With HSE06+D3(BJ)//r2SCAN+rVV10, we obtain for a single Si adatom on a WS2 monolayer (remark: not checked against measurements) an atomic adsorption energy with respect to the isolated atom (negative means binding) of -1.467 eV.

With rev-vdW-DF2//r2SCAN+rVV10, we obtain for the reaction GaCl2* + H* → GaCl* + HCl(g) (elimination from an adsorbed fragment; the group's Cl leaves with the other site's H) at two bonded surface atoms (Al-H and N-GaCl2) on (10-10) surface of AlN, otherwise clean (1.23 nm² supercell) (remark: not checked against measurements; the surface rearranged as it relaxed) a reaction energy ΔE with the products at infinite separation of 0.89 eV.